With r2SCAN, we obtain for Ta2I (C2/m) a ⟨d⟩ from the I site to its 12 NNs of 3.189 Å.